Q: What does r²SCAN with HSE06 band edges give for Mg on Al's site in Ga2AlN3 in Imm2 (remark: further charges may be stable)?
A: The unpaired electrons (charge 0) is 1 and the unpaired electrons (charge -1) is 0.00.

Q: What does r²SCAN with HSE06 band edges give for substitutional Li on the Ga site in wurtzite gallium(III) nitride in P63mc, No. 186 (remark: further charges may be stable)?
A: The unpaired electrons (charge 0) is 2, the unpaired electrons (charge -1) is 1 and the unpaired electrons (charge -2) is 0.00.

Task: estimate the r²SCAN with HSE06 band edges result for interstitial Li in cesium magnesium hydride (Cs4Mg3H10) in Cmce, No. 64 (remark: further charges may be stable).
Answer: unpaired electrons (charge +1) 0.00 and unpaired electrons (charge 0) 1

Task: estimate the r²SCAN+rVV10 with HSE06 band edges result for a Se vacancy in β-gallium(II) selenide in P63/mmc, No. 194.
Answer: unpaired electrons (charge 0) 0.00, unpaired electrons (charge -1) 1 and unpaired electrons (charge -2) 0.00

Q: What does r²SCAN with HSE06 band edges give for N on O's site in BaLa2O4 in Pnma (site 4c at 0.29 0.25 0.82)?
A: The unpaired electrons (charge +3) is 2, the unpaired electrons (charge +2) is 1, the unpaired electrons (charge +1) is 0.00, the unpaired electrons (charge 0) is 1 and the unpaired electrons (charge -1) is 0.00.

Q: What does r²SCAN+rVV10 with HSE06 band edges give for F on O's site in TiSnO3 in P21/m (site 2e at 0.81 0.25 0.33)?
A: The unpaired electrons (charge +1) is 0.00, the unpaired electrons (charge 0) is 1 and the unpaired electrons (charge -1) is 0.00.

Q: What does r²SCAN+rVV10 with HSE06 band edges give for substitutional Zr on the Ac site in calcium actinium silver telluride (CaAcAgTe3) in P21/m, No. 11?
A: The unpaired electrons (charge +1) is 0.00 and the unpaired electrons (charge 0) is 1.

Task: estimate the r²SCAN with HSE06 band edges result for a Si antisite on the N site in Si2ON2 (disilicon dinitride oxide) in Cmc21, No. 36 (remark: further charges may be stable).
Answer: unpaired electrons (charge +3) 0.00, unpaired electrons (charge +1) 0.00, unpaired electrons (charge 0) 1 and unpaired electrons (charge -1) 0.00

Task: estimate the r²SCAN+rVV10 with HSE06 band edges result for Mg vacancy in Mg3Se2S in Cc (site 4a at 0.02 0.42 0.01) (remark: further charges may be stable).
Answer: unpaired electrons (charge +2) 0.00, unpaired electrons (charge -1) 1 and unpaired electrons (charge -2) 0.00

Q: What does r²SCAN with HSE06 band edges give for a Ti vacancy in strontium titanium nitride (Sr5Ti2N6) in C2/c, No. 15 (remark: further charges may be stable)?
A: The unpaired electrons (charge +2) is 0.00, the unpaired electrons (charge -1) is 1, the unpaired electrons (charge -2) is 0.00 and the unpaired electrons (charge -4) is 0.00.

Task: estimate the r²SCAN with HSE06 band edges result for a Fe vacancy in FeSi4As4 in P1, No. 1.
Answer: unpaired electrons (charge 0) 0.00, unpaired electrons (charge -1) 1 and unpaired electrons (charge -2) 0.00

Task: estimate the r²SCAN with HSE06 band edges result for a Sr vacancy in brownmillerite Sr2In2O5 in Ima2, No. 46 (remark: further charges may be stable).
Answer: unpaired electrons (charge -1) 1 and unpaired electrons (charge -2) 0.00

Q: What does r²SCAN with HSE06 band edges give for N on O's site in brannerite-type MgV2O6 in C2/m (site 4i at 0.31 0 0.44)?
A: The unpaired electrons (charge +3) is 0.00, the unpaired electrons (charge +2) is 1, the unpaired electrons (charge +1) is 0.00 and the unpaired electrons (charge -1) is 0.00.

Q: What does r²SCAN+rVV10 with HSE06 band edges give for Li on Zn's site in MgZnSe2 in Pna21 (remark: further charges may be stable)?
A: The unpaired electrons (charge 0) is 1 and the unpaired electrons (charge -1) is 0.00.

Q: What does r²SCAN with HSE06 band edges give for an O vacancy in barium bismuth oxide (BaBi2O6) in P-31m, No. 162?
A: The unpaired electrons (charge +2) is 0.00, the unpaired electrons (charge +1) is 1, the unpaired electrons (charge 0) is 0.00 and the unpaired electrons (charge -1) is 1.

Q: What does r²SCAN+rVV10 with HSE06 band edges give for substitutional Co on the Sb site in CaAgSbTe3 in P21/m, No. 11 (remark: further charges may be stable)?
A: The unpaired electrons (charge -1) is 3 and the unpaired electrons (charge -2) is 2.

Task: estimate the r²SCAN with HSE06 band edges result for substitutional Sb on the Si site in alpha-trisilicon tetranitride (Wyckoff position 6c at (0.08, 0.51, 0)).
Answer: unpaired electrons (charge +1) 0.00, unpaired electrons (charge -1) 0.00, unpaired electrons (charge -2) 1 and unpaired electrons (charge -3) 0.00

Q: What does r²SCAN+rVV10 with HSE06 band edges give for substitutional Mn on the In site in silver cadmium indium sulfide (AgCdInS3) in Cm, No. 8?
A: The unpaired electrons (charge 0) is 4 and the unpaired electrons (charge -1) is 5.

Task: estimate the r²SCAN+rVV10 with HSE06 band edges result for substitutional La on the Sr site in strontium bismuth iodide (Sr4BiI5) in C2/m, No. 12 (4i site at (0.5, 0, 0.76)) (remark: further charges may be stable).
Answer: unpaired electrons (charge +1) 0.00 and unpaired electrons (charge 0) 1

Task: estimate the r²SCAN with HSE06 band edges result for a Li vacancy in Li2O (lithia) in Pnma, No. 62 (Wyckoff position 4c at (0.01, 0.25, 0.16)) (remark: further charges may be stable).
Answer: unpaired electrons (charge 0) 1 and unpaired electrons (charge -1) 0.00

Task: estimate the r²SCAN+rVV10 with HSE06 band edges result for substitutional Co on the Mg site in ordered Mg0.25Cd0.75Te in P-43m, No. 215.
Answer: unpaired electrons (charge 0) 3 and unpaired electrons (charge -1) 2

Q: What does r²SCAN with HSE06 band edges give for interstitial Ti in LiNbO3-type magnesium metatitanate (remark: further charges may be stable)?
A: The unpaired electrons (charge +4) is 0.00, the unpaired electrons (charge +3) is 1 and the unpaired electrons (charge +2) is 0.00.

Q: What does r²SCAN with HSE06 band edges give for substitutional Mn on the Ca site in rock-salt calcium sulphide?
A: The unpaired electrons (charge +2) is 3, the unpaired electrons (charge +1) is 4 and the unpaired electrons (charge 0) is 5.

Task: estimate the r²SCAN+rVV10 with HSE06 band edges result for a N vacancy in C6H6N4O3Pb in P-1, No. 2 (2i site at (0.32, 0.63, 0.91)) (remark: further charges may be stable; Its formation energy is below zero at every Fermi level, so either the crystal takes up this defect in bulk, or a competing phase that would limit it isn't listed).
Answer: unpaired electrons (charge +1) 0.00 and unpaired electrons (charge 0) 1

Q: What does r²SCAN with HSE06 band edges give for substitutional Si on the Sb site in BaSb2O6 (barium metaantimonate) in P-31m, No. 162 (remark: further charges may be stable)?
A: The unpaired electrons (charge +1) is 2, the unpaired electrons (charge 0) is 1 and the unpaired electrons (charge -1) is 0.00.

Q: What does r²SCAN with HSE06 band edges give for interstitial Sr in scheelite-type strontium molybdate(VI) (remark: further charges may be stable)?
A: The unpaired electrons (charge +2) is 0.00, the unpaired electrons (charge +1) is 1 and the unpaired electrons (charge 0) is 2.

Task: estimate the r²SCAN with HSE06 band edges result for interstitial Ta in wolframite-type ScTaO4 in P2/c.
Answer: unpaired electrons (charge -1) 0.00, unpaired electrons (charge -2) 1 and unpaired electrons (charge -3) 0.00

Q: What does r²SCAN with HSE06 band edges give for interstitial Ta in Ag2Ta4O11 in R-3c (remark: further charges may be stable)?
A: The unpaired electrons (charge +5) is 0.00, the unpaired electrons (charge +4) is 1, the unpaired electrons (charge +3) is 0.00, the unpaired electrons (charge +2) is 1 and the unpaired electrons (charge +1) is 0.00.

Q: What does r²SCAN with HSE06 band edges give for substitutional Eu on the Pb site in Pb5ZrTi4O15 (PZT 20/80) in Cmm2, No. 35 (reduced coordinates (0, 0.2, -0.01), position 4e)?
A: The unpaired electrons (charge +1) is 6 and the unpaired electrons (charge 0) is 7.

Q: What does r²SCAN with HSE06 band edges give for Eu on Ag's site in alpha-AgSbS2 in C2/c (site 4e at 0 0.49 0.25) (remark: further charges may be stable)?
A: The unpaired electrons (charge +1) is 7 and the unpaired electrons (charge 0) is 8.

Task: estimate the r²SCAN+rVV10 with HSE06 band edges result for a Mo antisite on the Te site in MoTe2 (molybdenum(IV) telluride) in P-6m2, No. 187 (Wyckoff position 2g (0, 0, 0.24)) (remark: further charges may be stable).
Answer: unpaired electrons (charge +2) 0.00, unpaired electrons (charge 0) 2 and unpaired electrons (charge -1) 1

Task: estimate the r²SCAN with HSE06 band edges result for a Se vacancy in Cu2AlBSe4 in I-4, No. 82.
Answer: unpaired electrons (charge +2) 0.00, unpaired electrons (charge 0) 0.00, unpaired electrons (charge -1) 1 and unpaired electrons (charge -2) 0.00